Computed values

1. electron-impact cracking of SnO(OH)2 gas to Sn(OH)2⁺ + O + 2e⁻: r2SCAN-D4//ωB97X-D3(BJ) (remark: not checked against measurements) thermodynamic energy threshold E_thr at 0 K 11.80 eV
2. dissociative electron capture by gaseous O2CH to give HCO⁻ and atomic oxygen, parent molecule: the neutral radical of the formato ligand: r2SCAN-D4//ωB97X-D3(BJ) (remark: not checked against measurements) thermodynamic energy threshold E_thr at 0 K 4.37 eV
3. C2H3⁻ formation by dissociative electron capture in gaseous GeH2(vinyl) with loss of neutral GeH2: CCSD(T)//ωB97X-D3(BJ) (remark: not checked against measurements) thermodynamic energy threshold E_thr at 0 K 1.89 eV
4. the gas-phase dissociative ionization e⁻ + SnH(OMe)2 → Sn(OMe)2 + H⁺ + 2 e⁻: B2GP-PLYP-D3(BJ)//ωB97X-D3(BJ) (remark: not checked against measurements) thermodynamic energy threshold E_thr at 0 K 14.34 eV
5. gas-phase ion-pair formation e⁻ + StBu → tBu⁺ + S⁻ + e⁻, parent molecule: tert-butanethiyl radical: B2GP-PLYP-D3(BJ)//ωB97X-D3(BJ) (remark: not checked against measurements) thermodynamic energy threshold E_thr at 0 K 7.58 eV
6. gas-phase dissociative electron attachment e⁻ + EtCHO → CH3CHCHO + H⁻, parent molecule: propanal: CCSD(T)//ωB97X-D3(BJ) (remark: not checked against measurements) thermodynamic energy threshold E_thr at 0 K 3.12 eV
7. electron-impact cracking of CrS2 gas to CrS⁺ + S + 2e⁻: ωB97M-V//ωB97X-D3(BJ) (remark: not checked against measurements; spin-contaminated) thermodynamic energy threshold E_thr at 0 K 10.71 eV
8. electron-impact cracking of RuF(NH2) gas to Ru(NH2)⁺ + F + 2e⁻: PBE0-D3(BJ)//ωB97X-D3(BJ) (remark: not checked against measurements) thermodynamic energy threshold E_thr at 0 K 12.19 eV
9. the gas-phase dissociative ionization e⁻ + RhMeF2 → RhMeF⁺ + F + 2 e⁻: B2GP-PLYP-D3(BJ)//ωB97X-D3(BJ) (remark: not checked against measurements) thermodynamic energy threshold E_thr at 0 K 12.97 eV
10. gas-phase reaction e + Pd(CO) → CO⁺ + Pd + 2e: ωB97M-V//ωB97X-D3(BJ) (remark: not checked against measurements) thermodynamic energy threshold E_thr at 0 K 15.73 eV
11. dissociative ionization of gaseous WHCl into WCl + H⁺ + 2 e⁻ by electron impact: PBE0-D3(BJ)//ωB97X-D3(BJ) (remark: not checked against measurements) thermodynamic energy threshold E_thr at 0 K 16.53 eV
12. gas-phase dissociative ionization e⁻ + HfCp2H → HfCp2 + H⁺ + 2 e⁻: PBE0-D3(BJ)//ωB97X-D3(BJ) (remark: not checked against measurements; a ground state's spin is unsure) thermodynamic energy threshold E_thr at 0 K 16.86 eV
13. dissociative electron capture by gaseous IrClBr to give IrCl⁻ and atomic bromine: r2SCAN-D4//ωB97X-D3(BJ) (remark: not checked against measurements; a ground state's spin is unsure) thermodynamic energy threshold E_thr at 0 K 1.74 eV
14. electron-impact ion-pair formation from gas-phase SiH(NH2)3 yielding SiH(NH2)2⁺ and NH2⁻: PBE0-D3(BJ)//ωB97X-D3(BJ) (remark: not checked against measurements) thermodynamic energy threshold E_thr at 0 K 9.92 eV
15. dissociative ionization of gaseous TiClBr3 into TiBr3 + Cl⁺ + 2 e⁻ by electron impact: CCSD(T)//ωB97X-D3(BJ) (remark: not checked against measurements; some of this molecule's thresholds have a large triples correction) thermodynamic energy threshold E_thr at 0 K 16.91 eV
16. gas-phase ion-pair formation e⁻ + InMe(SiH3) → In(SiH3)⁺ + CH3⁻ + e⁻: ωB97M-V//ωB97X-D3(BJ) (remark: not checked against measurements) thermodynamic energy threshold E_thr at 0 K 8.40 eV
17. dissociative electron attachment to gas-phase TiCl4(NH3) producing TiCl4⁻ and NH3: PBE0-D3(BJ)//ωB97X-D3(BJ) (remark: not checked against measurements) thermodynamic energy threshold E_thr at 0 K -2.17 eV
18. gas-phase ion-pair formation e⁻ + TeH(NMe2) → Te(NMe2)⁺ + H⁻ + e⁻: r2SCAN-D4//ωB97X-D3(BJ) (remark: not checked against measurements) thermodynamic energy threshold E_thr at 0 K 9.18 eV
19. gas-phase dissociative ionization e⁻ + Ta(iPr)F4 → Ta(iPr)F3 + F⁺ + 2 e⁻: PBE0-D3(BJ)//ωB97X-D3(BJ) (remark: not checked against measurements) thermodynamic energy threshold E_thr at 0 K 23.36 eV
20. dissociative electron attachment to gas-phase NiClBr yielding Br⁻ and NiCl: ωB97M-V//ωB97X-D3(BJ) (remark: not checked against measurements; an electronic state is unsure) thermodynamic energy threshold E_thr at 0 K -0.13 eV
21. the gas-phase dissociative ionization e⁻ + LaCl2 → LaCl + Cl⁺ + 2 e⁻: PBE0-D3(BJ)//ωB97X-D3(BJ) (remark: not checked against measurements; a ground state's spin is unsure) thermodynamic energy threshold E_thr at 0 K 18.17 eV
22. gas-phase dissociative ionization e⁻ + S(OH)(OiPr) → S(OH) + OiPr⁺ (rearranged) + 2 e⁻: r2SCAN-D4//ωB97X-D3(BJ) (remark: not checked against measurements) thermodynamic energy threshold E_thr at 0 K 8.31 eV
23. polar dissociation of an isolated GaI2 molecule to GaI⁺ and I⁻ by electron impact: CCSD(T)//ωB97X-D3(BJ) (remark: not checked against measurements) thermodynamic energy threshold E_thr at 0 K 7.12 eV
24. the gas-phase dissociative electron attachment e⁻ + BO(OH) → B(OH) + O⁻: r2SCAN-D4//ωB97X-D3(BJ) (remark: not checked against measurements) thermodynamic energy threshold E_thr at 0 K 6.37 eV
25. the gas-phase dissociative electron attachment e⁻ + InMe3(OMe2) → InMe2(OMe2)⁻ (as loosely held pieces) + CH3: B2GP-PLYP-D3(BJ)//ωB97X-D3(BJ) (remark: not checked against measurements) thermodynamic energy threshold E_thr at 0 K 1.76 eV
26. gas-phase dissociative electron attachment e⁻ + Al(tBu)Cl2 → AlCl2 + tBu⁻: ωB97M-V//ωB97X-D3(BJ) (remark: not checked against measurements) thermodynamic energy threshold E_thr at 0 K 3.23 eV
27. dissociative electron attachment to gas-phase GeH(SiH3) yielding H⁻ and Ge(SiH3): CCSD(T)//ωB97X-D3(BJ) (remark: not checked against measurements) thermodynamic energy threshold E_thr at 0 K 2.18 eV
28. gas-phase dissociative ionization e⁻ + SiH3(NHtBu) → SiH3⁺ + NHtBu + 2 e⁻: CCSD(T)//ωB97X-D3(BJ) (remark: not checked against measurements) thermodynamic energy threshold E_thr at 0 K 12.21 eV
29. gas-phase dissociative electron attachment e⁻ + Mo(cod)(CO)2 → Mo(CO)2⁻ + cod, cod: 1,5-cyclooctadiene: PBE0-D3(BJ)//ωB97X-D3(BJ) (remark: not checked against measurements) thermodynamic energy threshold E_thr at 0 K 1.72 eV
30. dissociative electron capture by gaseous Ta(O)H2 to give TaH2⁻ and atomic oxygen: PBE0-D3(BJ)//ωB97X-D3(BJ) (remark: not checked against measurements; a ground state's spin is unsure) thermodynamic energy threshold E_thr at 0 K 7.50 eV
31. dissociative ionization of gaseous ZrOI into ZrI + O⁺ + 2 e⁻ by electron impact: B2GP-PLYP-D3(BJ)//ωB97X-D3(BJ) (remark: not checked against measurements; a ground state's spin is unsure) thermodynamic energy threshold E_thr at 0 K 21.68 eV
32. dissociative ionization of gaseous InCl2I into InClI + Cl⁺ + 2 e⁻ by electron impact: r2SCAN-D4//ωB97X-D3(BJ) (remark: not checked against measurements) thermodynamic energy threshold E_thr at 0 K 16.60 eV